Computed values

At the PET-MAD-S 1.6 (machine-learned potential) level, 4H-ZnS (started as P63mc) shows a directionally averaged lattice thermal conductivity κL at 300 K of 35.48 W/m·K, a phonon thermal conductivity perpendicular to the c-axis at 300 K of 36.03 W/m·K, a lattice thermal conductivity in the c direction at 300 K of 34.37 W/m·K and an isotopically pure lattice thermal conductivity κ_pure at 300 K, averaged over x, y and z of 39.45 W/m·K. In the lab, ZnS (F-43m) shows a thermal conductivity of 27 W/(m K) (m-ZnS grade). In the lab, ZnS (wurtzite, P63mc) shows a thermal conductivity of 27 W/(m K) (in the basal plane).
At the PET-OMat-S (machine-learned potential) level, ScAlN2 (space group P-4m2) shows a directionally averaged lattice thermal conductivity κL at 300 K of 88.50 W/m·K, a phonon thermal conductivity perpendicular to the c-axis at 300 K of 99.79 W/m·K, a lattice thermal conductivity in the c direction at 300 K of 65.91 W/m·K and an isotopically pure lattice thermal conductivity κ_pure at 300 K, averaged over x, y and z of 88.57 W/m·K.